DFT results

1. ScZr4Zn5 in P4/mmm: r2SCAN dNN(Sc–Zn) 2.86 Å, dNN(Zr–Zn) 2.88 Å
2. NaTlCuCl6 in C2: r2SCAN+U+rVV10 dNN(Cu–Cl) 2.31 Å, dNN(Tl–Cl) 2.51 Å, dNN(Na–Cl) 2.76 Å
3. Bi1 F8 K3 in C2/c: r2SCAN dNN(Bi–F) 2.11 Å, dNN(K–F) 2.58 Å
4. Ni1 Ru3 Sc4 in P4/mmm: r2SCAN dNN(Sc–Ru) 2.75 Å, dNN(Sc–Ni) 2.76 Å
5. MgMnZn4 in F-43m: r2SCAN Zn–Zn nearest-neighbor distance 2.51 Å, dNN(Mg–Zn) 2.96 Å, dNN(Mn–Zn) 2.96 Å
6. As2 Pd7 Sc1 in I4/mmm: r2SCAN dNN(Pd–As) 2.49 Å, Pd–Pd nearest-neighbor distance 2.83 Å, dNN(Sc–Pd) 2.83 Å
7. Cs2CoVS4 in Fddd: r2SCAN+rVV10 dNN(V–S) 2.19 Å, dNN(Co–S) 2.23 Å, dNN(Cs–S) 3.52 Å
8. VCrCo6 in P-6m2: r2SCAN Co–Co nearest-neighbor distance 2.43 Å, dNN(Cr–Co) 2.50 Å, dNN(V–Co) 2.50 Å